We ran r2SCAN+D3(BJ) on the point defect Ga$_{Al}$ in cubic Laves phase LaAl$_2$ (1 in 16) and found that its D(E) averaged from about 0.4 eV below to about 0.4 eV above E$_F$ is 0.549 states/eV per atom. We ran DFT-LDA on the (100) face of PuRu$_2$Si$_2$ (space group No. 139) (4.1 Å film) (remark: doubtful: it includes the strain energy of another functional's geometry) and found that its surface formation energy is 2.38 J m-2. When the (110) surface of Hf5Pd3 (space group P4/mmm) (11.4 Å film) is calculated with DFT (PBEsol), the surface formation energy is 1.92 J m-2. We ran DFT (r2SCAN) on the (010) surface of In5N2P3 (space group Cm) (7.8 Å film) and found that its ionisation energy is 5.42 eV. When the (110) face of Al$_2$Se$_3$ (space group No. 44) (14.5 Å film) is calculated with hybrid DFT (HSE06), the mean nearest-neighbour distance is 2.336 Å, the extent of the slab's atomic coordinates along the surface normal is 13.42 Å and the minimum interatomic distance is 2.271 Å. We ran DFT (PBEsol) on the (100) face of AcZnPO (space group No. 129) (10.2 Å film) and found that its ionisation energy is 3.83 eV. We ran r2SCAN-L on a neutral Hf vacancy (3-fold site) in Hf4C3S (space group R-3m) (32-atom cell, from the pure elements) (remark: doubtful: it includes the strain energy of another functional's geometry) and found that its ΔE$_f$ is 2.59 eV. We ran DFT (r2SCAN) on the point defect Ni$_{i}^{0}$ in ZrNiSi (space group No. 62) (24-atom cell, from the pure elements) and found that its ΔE$_f$ is 2.28 eV. When a (101) film of ScZrSe (about 10 Å thick (on the ordered crystal's own axes), with Y for the outermost Sc) is calculated with DFT (r2SCAN), the workfunction is 3.25 eV. We ran hybrid DFT (HSE06) on the (110) surface of AgZn2Ga (space group P4/mmm) (7.2 Å film) and found that its computed energy band gap is 0.00 eV. We ran DFT (r2SCAN) on the (100) surface of Zr3Nb2N5 (space group C2/m) (4.6 Å film) and found that its mean nearest-neighbour distance is 2.038 Å, its extent of the slab's atomic coordinates along the surface normal is 3.461 Å and its minimum interatomic distance is 1.983 Å. We ran HSE06+D3(BJ) on the point defect V$_{Sb}^{0}$ (site 4 of 4) in Bi$_2$Sb$_4$Te$_9$ (space group No. 156) (45-atom cell) and found that its computed gap between the highest occupied and lowest unoccupied levels is 0.000 eV. We ran hybrid DFT (HSE06) on the (111) surface of Rb2PdF6 (space group Fm-3m) (9.9 Å film) and found that its mean nearest-neighbour distance is 2.152 Å, its extent of the slab's atomic coordinates along the surface normal is 7.248 Å and its minimum interatomic distance is 1.900 Å. We ran DFT (PBEsol) on a neutral In vacancy in CaMgIn (space group I4/mmm) (30-atom cell, from the pure elements) and found that its ΔE$_f$ is 1.06 eV. When PtNi$_2$Cu$_5$ (space group No. 139) is calculated with hybrid DFT (HSE06), the D(E) averaged from about 0.2 eV below to about 0.2 eV above E$_F$ is 0.309 states/eV per atom. When the (10-10) surface of Hf6PtSe2 (space group P-62m) (12.8 Å film) is calculated with hybrid DFT (HSE06) (remark: doubtful: it includes the strain energy of another functional's geometry), the surface formation energy is 1.21 J m-2. We ran SOGGA on Ge substituting for Sb (site 1 of 2) in In6NPSb4 (space group Pmm2) (1 in 8) (remark: doubtful: it includes the strain energy of another functional's geometry) and found that its energy of substitution is 0.49 eV. When SrAg$_4$In$_8$ (space group No. 12) is calculated with vdW-DF3-opt1, the D(E) averaged from about 0.4 eV below to about 0.4 eV above E$_F$ is 0.342 states/eV per atom. We ran DFT (PBEsol) on the point defect Se$_{V}^{0}$ (site 1 of 3) in V$_5$Se$_8$ (space group No. 12) (26-atom cell) and found that its D(E) averaged from about 0.4 eV below to about 0.4 eV above E$_F$ is 0.677 states/eV per atom, its spin polarization ratio near the Fermi energy is 13.98 %, its cell spin magnetic moment is 3.095 μB and its maximum local spin moment is 1.403 μB. When Sn$_2$Ge$_{13}$Si (space group No. 8) is calculated with DFT (PBEsol) (remark: doubtful: it relaxed to a cell whose proportions differ from the given one's by over 8%), the D(E) averaged from about 0.4 eV below to about 0.4 eV above E$_F$ is 0.068 states/eV per atom. We ran DFT (r2SCAN) on the point defect Ga$_{Al}$ in Hf$_2$Ta$_2$AlC$_3$ (space group No. 194) (12.5% Ga) and found that its unit-cell parameter a is 3.191 Å, its lattice parameter c is 24.38 Å, its mean distance between the dopant and its 12 nearest neighbours is 3.018 Å and its relative variation of the volume per atom is -0.051 %. When the point defect v$_{F}^{0}$ (site 2 of 2) in KBaVF$_6$ (space group No. 156) (27-atom cell, from the pure elements) is calculated with DFT (PBEsol), the ΔE$_f$ is 5.15 eV. When YHfZn$_2$ (space group No. 123) is calculated with DFT (PBEsol), the D(E) averaged from about 0.4 eV below to about 0.4 eV above E$_F$ is 0.721 states/eV per atom. When MgNiO3 (space group Pnma) is calculated with PET-OMat-S (machine-learned potential), the mean atomic volume is 9.6 Å³ per atom.